Calculated properties

DFT (r2SCAN) run on InGaZnO4 (amorphous, quench rate = 270 K/ps), Zn atom (neighbours O at 1.95, 2.04 and 2.05 Å; H at 1.61 Å; nearest metal Zn at 2.75 Å; 1.61 Å from the defect) at an O vacancy holding two H (charge 0; as two H on metals; the missing O was bonded to 3 Zn; nearest metals Zn at 1.6 Å, Zn at 2.1 Å, Zn at 2.3 Å, Zn at 3.1 Å and In at 3.7 Å) (remark: not checked against measurements; a learned potential made the glass; with the core hole its sign may differ) finished: initial-state Zn 1s binding-energy shift (relative to its element's mean in the defect-free film) = 0.29 eV, initial-state Zn 1s binding-energy shift (relative to the same atom without the defect) = 0.35 eV